Q: What does r2SCAN ΔSCF on r2SCAN+rVV10 geometries give for a surface Si atom (bonded to 3 Co and 3 Si, and to Cl of the adsorbate; 0.2 Å below the adsorbate-free surface's top heavy atom) beside reacted ClF3 (split into Cl (on Si) and 3 × F (on Si)) on bare CoSi2(111), ending in a Si-Co-Si trilayer (coverage 0.91 per nm²) (remark: its lab check passed, but had no case like this; other products may be lower)?
A: The Si 2p3/2 XPS peak position on a Fermi-referenced binding-energy scale calibrated with one measured line is 100.05 eV, the Si 2p3/2 chemical shift referenced to the substrate's own Si 2p3/2 line is 0.66 eV, the initial-state contribution to the substrate-referenced silicon 2p3/2 binding-energy shift is 0.58 eV and the final-state term of ΔE_B(Si 2p3/2) relative to the substrate peak is 0.08 eV.

Q: What does ωB97M-V//ωB97X-D3(BJ) give for gaseous Ge(hmds)⁻ (triplet, anion of: (bis(trimethylsilyl)amido)germanium) (remark: the singlet is spin-contaminated, so the true gap is probably about twice this)?
A: The singlet–triplet electronic energy gap (E_S − E_T) is 0.18 eV.

Q: What does ωB97X-D3(BJ) give for gaseous Si(iPr)Cl3⁻ (doublet, anion of: trichloro(isopropyl)silane)?
A: The maximum Cl-Si-Cl angle is 156 °.

Q: What does detailed balance with unit sticking on rev-vdW-DF2 give for Ru(0001) with adsorbed BH3 (remark: this method missed its lab check on binding energies)?
A: The log10(k_d/s⁻¹) for desorption at 200 °C is -15.0, the log10(k_d/s⁻¹) for desorption at 300 °C is -9.5 and the log10(k_d/s⁻¹) for desorption at 400 °C is -5.6.

Task: estimate the r²SCAN result for an In atom (bonded to 5 O; 2.91 Å from the defect) at interstitial H (charge -1; as a hydroxyl; nearest metals Zn at 2.4 Å, Zn at 2.5 Å, In at 2.6 Å, Zn at 2.7 Å and In at 2.9 Å) in amorphous In-Zn oxide (In:Zn = 1:5) (remark: not checked against measurements; a learned potential made the glass; it may ionize in a larger cell; metals trap two of the electrons, and in HSE06 such forms are almost never as stable as charge +1; without the cell's charged background, about 0.2 eV higher per unit of positive charge; with the core hole its sign may differ).
Answer: initial-state In 1s core-level binding energy shift relative to the In average in the defect-free film -0.12 eV and change in the atom's initial-state In 1s binding energy on introducing the defect 0.01 eV

Q: What does PBEsol give for the open [11-2] step on the (111) surface of Ir in Fm-3m, #225 (unreconstructed, one layer high, from the vicinal (243) surface with terraces 8.1 Å wide, mean over the Ir atoms with 9 neighbours within 3.25 Å)?
A: The displacement Δz from the ideal bulk site along the outward normal of the vicinal surface is -0.07 Å, the average change from bulk in the lengths of bonds to neighboring atoms is -1.1 % and the centre of gravity of the occupied d states referenced to the Fermi energy is -3.25 eV.

Q: What does r2SCAN+rVV10//rev-vdW-DF2 give for SiCl(ads) on δ-Ni2Si(100), Ni termination, axes chosen so that b < a < c (1.05 nm² cell) (remark: not checked against measurements; lies above a mixture of thinner and denser layers in rev-vdW-DF2)?
A: The adlayer formation energy per adsorbate at 2.9 nm⁻², from SiH4(g), HCl(g) and H2(g) is -1.98 eV and the adlayer formation energy per adsorbate at 3.8 nm⁻², from SiH4(g), HCl(g) and H2(g) is -2.00 eV.

Task: estimate the r2SCAN + Kubo-Greenwood on PBEsol geometries result for random substitution of silicon by tungsten in WSi2 in I4/mmm, #139 (5.8 per 100 lattice sites, or 9% of the Si sites, atoms at rest, averaged over directions) (remark: not checked against measurements; the true value may be far higher, owing to localization; the host has few or slow carriers, so it may be off severalfold; spin-orbit coupling, which is left out, would probably raise it).
Answer: residual resistivity ρ_0 360 micro-ohm cm and concentration-normalised residual resistivity of the defects 62 μΩ cm per % of sites

Q: What does RPBE give for N at the coincidence interface between Ir(111) and bcc Ta(110) (one solute atom per 0.77 nm², matched at 6:5 surface cells, rotated by 19.5°, Ta strained by 0.8% and -1.3%) (remark: the same calculation in r2SCAN missed its lab check; an idealized interface, with no sites tried inside the Ta; the conductor would break within itself first)?
A: The free-surface minus interface segregation energy per solute atom (Rice-Wang, negative = embrittling), with the solute on the Ta fracture surface is -1.13 eV.

Task: estimate the LAK on r2SCAN geometries result for an O atom (neighbours Zn at 1.98 Å (which has 5 O), Zn at 2.07 Å (4 O), Zn at 2.09 Å (5 O), In at 2.20 Å (5 O); 2.34 Å from the defect) with the most spin in its sphere at an O vacancy holding two H (charge +1; as two H on metals; the missing O was bonded to 3 In; nearest metals In at 2.1 Å, In at 2.1 Å, In at 2.2 Å, Zn at 3.3 Å and Zn at 3.4 Å) in amorphous In-Zn oxide (In:Zn = 5:1) (remark: a learned potential made the glass; the structure isn't a minimum in HSE06; this form is never the stable one in HSE06).
Answer: l = 0 component of the spin population in the atom's PAW augmentation sphere 0.007 electrons and atomic p spin population (PAW sphere) 0.227 electrons

Q: What does harmonic transition-state theory on RPBE//rev-vdW-DF2 give for the reaction Cu(hfac)2* → Cu(hfac)* + hfac* on Al-terminated θ-CuAl2(001) precovered with 0.5 hfac per nm² (1.83 nm² cell, hfac: hexafluoroacetylacetonate) (remark: the surface itself rearranges; no saddle was found on the path; may be too fast, as any rise to the separated fragments isn't counted)?
A: The log10 of the reactive sticking coefficient at 300 °C, neglecting site blocking by the layer is 0.0.

Q: What does r2SCAN ΔSCF on r2SCAN+rVV10 geometries give for a surface Hf atom (bonded to 6 O, and to Co of the adsorbate; 1.6 Å below the adsorbate-free surface's top heavy atom) beside intact adsorbed CoCp(CO)2 on hydroxylated (-111) surface of monoclinic HfO2 with 2.3 terminal and 2.3 bridging OH groups per nm² (coverage 0.76 per nm²) (remark: its lab check passed, but had no case like this; its calibration, in a metal, may not carry over; a bond of the surface opens; less sure, as electrons probably drifted into a level that the hole pulls down; less sure for a transition metal in a compound)?
A: The binding energy E_b of the hafnium 4f7/2 level with respect to the vacuum level of the surface without adsorbates (calibrated to one measured line) is 21.36 eV.

Q: What does r2SCAN + T-matrix and Boltzmann transport give for Pd_{In} in bixbyite In2O3 in Ia-3, #206 (S6-symmetric In site, charge +1, no free-carrier scattering, 1e20 defects/cm³) (remark: this method missed its lab check on dopants that give free carriers)?
A: The phonon thermal conductivity at 300 K with the defect's mass mismatch but unchanged force constants is 13.4 W/(m K).

Q: What does r2SCAN+rVV10 give for the reaction O-H* + WCl5 → O-WCl4* + HCl at a full inhibitor layer of (dimethylamino)trimethylsilane (bound by SiMe3(NMe2) + H* → SiC3H9* + C2H7N; 2.8 per nm²), less one molecule per cell, on amorphous SiO2 film surface with an areal OH density of 4.1/nm² (1.45 nm² cell) (remark: not checked against measurements; one patch of a glass that a learned potential made; the slab has a lower form)?
A: The reaction energy to the adsorbed products, relative to the separated reactants is -0.55 eV and the reaction energy to the fully separated products, referenced to the separated reactants is 0.04 eV.

Q: What does PBE0-D3(BJ) on r2SCAN+rVV10 geometries give for one HF molecule in hydrogenated amorphous SiCN with 21 atomic percent hydrogen (simulated as Si46N32C26H28) (remark: not checked against measurements; the glass is a bond-switching model; for the intact gas, which may also react with the glass)?
A: The energy of solution at the energetically preferred site (w.r.t. the free gas, negative means bound, median of 5 model cells) is -0.65 eV.

Q: What does ωB97X-D3(BJ) give for the reaction of MoO2I2 with SiH4 to form MoO2(SiH3)I and HI in the gas phase?
A: The length of the first reactant's molybdenum–iodine bond undergoing reaction is 2.57 Å, the MBO of the reacting Mo–I bond in reactant 1 is 1.12, the Mo partial charge in the first reactant (Hirshfeld scheme) is 0.75 e, the r(H-Si) for the reacting bond of reactant 2 is 1.48 Å and the Mayer's bond order for the reacting hydrogen-silicon bond in the second-listed reactant is 0.96.